DFT results

AM05 gives Ga4ZnAs4S (space group R3m) a hole effective mass (harmonic mean over directions) of 0.110 m_0.
DFT (PBEsol) predicts that HgCd2MgSe4 (space group Amm2) has a hole effective mass (harmonic mean over directions) of 0.134 m_0, a VRH shear modulus G of 14.84 GPa, an E_VRH of 40.54 GPa, an isotropic Poisson ratio (VRH) of 0.366 and an isotropic aggregate V_P of 3.504 km/s.
r2SCAN meta-GGA predicts that TlCs3Cl4 (space group I4/mmm) has a hole effective mass (harmonic mean over directions) of 0.929 m_0 and a highest zone-center phonon frequency of the computed cell of 127.0 cm^-1.
r2SCAN meta-GGA gives Zn3Se2Te (space group Pmm2) a hole effective mass (harmonic mean over directions) of 0.281 m_0.